## tetragonal NbO6Sr2Ti in P4/mmm, lead at the titanium position, 1/4 substitution
DFT-r2SCAN results
lattice constant a: 5.742 Å
lattice constant c: 4.063 Å
change in volume per atom: 6.611 %

## trigonal CTiW in P3m1
PET-MAD-S 1.6 (machine-learned potential) results
elastic constant C44: 67.11 GPa

## trigonal Ag3Co3Cu3In2Pd in P3m1
DFT-PBEsol results
density: 9.025 g/cm³
mean distance to the nearest neighbour: 2.541 Å
lattice constant a: 4.867 Å
lattice constant c: 9.211 Å
mean distance from In to its 9 nearest neighbours: 2.735 Å
mean distance from Pd to its 9 nearest neighbours: 2.691 Å

## orthorhombic HfNTi(100) in Cmmm, 6.9 Å thick
DFT-PBEsol results
work function: 3.65 eV

## dhcp aluminium(0001), 11.8 Å thick
DFT-PBEsol results
remark: doubtful
density of states within about 0.2 eV of the Fermi level: 0.483 states/eV per atom

## monoclinic GeN4Si2 in Pm, indium at the germanium position (site 1 of 2), 1/4 substitution
DFT-PBE results
calculated widest gap near the Fermi level: 3.169 eV
calculated gap between filled and empty levels: 0.000 eV

## tetragonal AlB2N3(100) in I-4m2, 5.4 Å thick
DFT-PBEsol results
electron affinity: 3.69 eV

## delta′-NbN in P63/mmc, S substituting for N, 1 in 18
DFT-PBEsol results
density of states within about 0.4 eV of the Fermi level: 0.227 states/eV per atom

## vacancy-ordered double perovskite rubidium hexachlorotitanate(IV) in Fm-3m, (111) slab, 11.8 Å thick
DFT-PBE results
mean distance to the nearest neighbour: 2.613 Å
distance between the film's outermost nuclei: 8.684 Å
shortest distance between two atoms: 2.342 Å

## rhombohedral CSi3(11-20) in R3m, 5.1 Å thick
DFT (LDA) results
density of states within about 0.2 eV of the Fermi level: 0.381 states/eV per atom

## hexagonal boron nitride in P-6m2, neutral interstitial fluorine atom, in the nitrogen-rich limit, using a cell of 36 atoms
SevenNet-l3i5 (machine-learned potential) results
remark: doubtful: it includes the strain energy of another functional's geometry
defect formation energy: -1.05 eV

## chromium(III) bromide, nanosheet
PW91 results
electron affinity: 4.88 eV

## tetragonal NiRuSi4(101) in P4/mmm, 12.8 Å thick
DFT-PBE results
mean distance to the nearest neighbour: 2.329 Å
distance between the film's outermost nuclei: 10.83 Å
shortest distance between two atoms: 2.279 Å

## orthorhombic BiNbTe4(100) in Pmn2_1, 7.6 Å thick
DFT-PBE results
calculated smallest direct gap: 0.441 eV

## Zr4CrN5 in Immm, (010) surface, 9.0 Å film
DFT-PBEsol results
density of states within about 0.2 eV of the Fermi level: 0.313 states/eV per atom
spin polarisation near the Fermi level: -33.67 %
largest spin moment on one atom: 2.583 μB

## monoclinic BaGa8Sc(010) in C2/m, 4.6 Å thick
rev-vdW-DF2 results
remark: doubtful
density of states within about 0.2 eV of the Fermi level: 0.508 states/eV per atom

## In2Al2As3Sb in Amm2
PET-OMAD-S (machine-learned potential) results
transverse speed of sound in a polycrystal: 2.354 km/s
elastic Debye temperature: 260.9 K

## orthorhombic AgAu2(010) in Immm, 8.2 Å thick
DFT-PBEsol results
surface energy: 1.17 J/m²

## tetragonal Al2InN4Y in P-42m, neutral aluminum-on-yttrium antisite, 32-atom supercell
DFT-HSE06 results
calculated widest gap near the Fermi level: 2.372 eV
calculated gap between filled and empty levels: 2.372 eV

## SnGe2Si3N8 in Pm, Al substituting for Si (site 2 of 3), 1 in 9
DFT-PBE results
remark: doubtful: the moment doesn't fit the electron count, so bands are partly filled on this k-mesh
net spin moment of the cell: 0.807 μB
largest spin moment on one atom: 0.138 μB

## rhombohedral ordered PtS0.5Te0.5 in R3m
DFT (LDA) results
lowest optical phonon at the zone centre (negative if imaginary): 107.2 cm⁻¹

## monoclinic ordered Hf0.5Zr0.5O2 in P2_1/m, neutral zirconium vacancy, 24-atom supercell
RPBE results
net spin moment of the cell: 3.976 μB
largest spin moment on one atom: 0.646 μB

## TiPtSe4 in P-3m1, neutral Se vacancy (next to 3 Pt), 24-atom cell, from the pure elements
r2SCAN+rVV10 results
remark: doubtful: it includes the strain energy of another functional's geometry
defect formation energy: 1.92 eV

## hexagonal AgAuBa2Bi2 in P-6m2
DFT-PBE results
remark: doubtful
density of states within about 0.2 eV of the Fermi level: 0.053 states/eV per atom

## tetragonal niobium(IV) carbide in I4/mmm, boron at the carbon position, biaxial ε∥ = +1.6% on (001), doping level 1/16
DFT-PBE results
substitution energy: 0.07 eV

## C54-titanium disilicide(001), 8.6 Å thick
DFT-r2SCAN results
density of states within about 0.2 eV of the Fermi level: 0.716 states/eV per atom

## orthorhombic BaIO2Sc(100) in Cmcm, 12.1 Å thick
HSEsol results
calculated band gap: 2.87 eV

## orthorhombic Al2N3Y(110) in Cmc2_1, 15.0 Å thick
DFT-PBEsol results
surface energy: 1.73 J/m²

## trigonal S2Se2SnZr in P3m1, arsenic at the sulfur position (next to 3 Sn), 1/8 substitution
DFT (LDA) results
remark: doubtful: the moment doesn't fit the electron count, so bands are partly filled on this k-mesh
net spin moment of the cell: 0.738 μB
largest spin moment on one atom: 0.228 μB

## tetragonal ordered Ba3Si0.5Ge0.5O5 in I-42m
MACE-MPA-0 (machine-learned potential) results
transverse speed of sound in a polycrystal: 2.466 km/s
elastic Debye temperature: 313.6 K

## rhombohedral C2HfSi(11-20) in R3m, 6.6 Å thick
PET-MAD-S 1.6 (machine-learned potential) results
surface energy: 1.69 J/m²

## Pt2SSe2Te in Pm, As substituting for Se (site 1 of 2), 1 in 8
DFT (LDA) results
remark: doubtful: it includes the strain energy of another functional's geometry
substitution energy: 0.24 eV